Calculated properties

With r2SCAN, we obtain for Cu1 La1 Mg1 Sn2 (space group I-4m2, #119) a density of states at the Fermi level with spin-orbit coupling of 0.51 per eV per atom.

With r2SCAN, we obtain for Au6 Si2 Sr1 (space group P4/mmm, #123) a density of states at the Fermi level with spin-orbit coupling of 0.27 per eV per atom.

Calculations on Ba1 Li1 Pa1 Te3 (space group P2₁/m, #11) with r2SCAN+rVV10 yield a density of states at the Fermi level with spin-orbit coupling of 0.11 per eV per atom.

Calculations on Ir3 Nb2 Rh3 (space group Pmmm, #47) with r2SCAN yield a density of states at the Fermi level with spin-orbit coupling of 0.39 per eV per atom and an E_coh with spin-orbit coupling of 6.58 eV atom⁻¹.

Calculations on Ni2 Pt3 Rh4 (space group C2/m, #12) with r2SCAN yield a density of states at the Fermi level with spin-orbit coupling of 1.15 per eV per atom and an E_coh with spin-orbit coupling of 5.10 eV atom⁻¹.

Calculations on Fe1 Pt1 V2 (space group P4/mmm, #123) with r2SCAN yield a density of states at the Fermi level with spin-orbit coupling of 0.72 per eV per atom and an E_coh with spin-orbit coupling of 4.99 eV atom⁻¹.

Calculations on LaRhTl (space group P-62m) with r2SCAN yield a density of states at the Fermi level with spin-orbit coupling of 0.75 per eV per atom.

With r2SCAN, we obtain for Bi1 Ga3 Pd4 Sr2 (space group P-4m2, #115) a density of states at the Fermi level with spin-orbit coupling of 0.41 per eV per atom.

Calculations on Sb1 Te1 Y2 (space group P4/mmm, #123) with r2SCAN+rVV10 yield a density of states at the Fermi level with spin-orbit coupling of 0.35 per eV per atom.

With r2SCAN, we obtain for Au3 La2 Zn1 (space group Fmmm, #69) a density of states at the Fermi level with spin-orbit coupling of 0.65 per eV per atom.

Calculations on B2 HfCo with r2SCAN yield a density of states at the Fermi level with spin-orbit coupling of 0.37 per eV per atom and an E_coh with spin-orbit coupling of 5.75 eV atom⁻¹.

Calculations on Cu2 Pd1 Pt1 (space group R3m, #160) with r2SCAN yield a density of states at the Fermi level with spin-orbit coupling of 0.42 per eV per atom.